- O segregated at the fcc Cu Σ5 (210)[001] symmetric tilt GB, interstitial site, solute coverage 7.0 atoms/nm²: PBEsol + Landauer transport (remark: the same calculation in r2SCAN missed its lab check on pure metals' clean boundaries) specific resistance added to the clean boundary's 1.01 fΩ m², specific resistance 1.15 fΩ m², mean electron reflection probability 57.1 %, Landauer conductance per area 0.4978 ×10¹⁵ S/m²
- C interstitial solute at the 22° (10 9̄ 1̄ 7)/(5 1̄1 6 7) asymmetric GB in hcp-Ru, number 85 of 101 candidate sites, most stable first, ranked by a machine-learned force field, solute areal density 0.84 nm⁻²: PBEsol + Landauer transport (remark: the same calculation in r2SCAN missed its lab check on pure metals' clean boundaries) specific resistance added to the clean boundary's 0.046 fΩ m², specific resistance 0.714 fΩ m², mean electron reflection probability (incident from the (10 -9 -1 7) grain) 52.4 %, mean electron reflection probability (incident from the (5 -11 6 7) grain) 53.6 %, Landauer conductance per area 0.7427 ×10¹⁵ S/m²